Calculated properties

Ni4Mg3O8 (R-3m) by r²SCAN+U => shear modulus 106 GPa, Young's modulus 264 GPa
Cd7P2O4S6F4 (P-4) by r²SCAN+rVV10 => shear modulus 13 GPa, Young's modulus 34 GPa
CaCsAs (P4/nmm) by r²SCAN+rVV10 => shear modulus 12 GPa, Young's modulus 31 GPa
Ba3Sr3Mn4Cr2O18 (P321) by DFT (r2SCAN) => shear modulus 35 GPa, Young's modulus 93 GPa
V2AlSr2O9 (P2_1/m) by r²SCAN+U => shear modulus 33 GPa, Young's modulus 81 GPa
Mg7CaO8 (Fm-3m) by DFT (r2SCAN) => shear modulus 120 GPa, Young's modulus 288 GPa
Mo2Ta2O11 (C2/m) by r²SCAN+rVV10 => shear modulus 57 GPa, Young's modulus 141 GPa
InNi2Hf2Sb (I-42d) by DFT (r2SCAN) => shear modulus 83 GPa, Young's modulus 206 GPa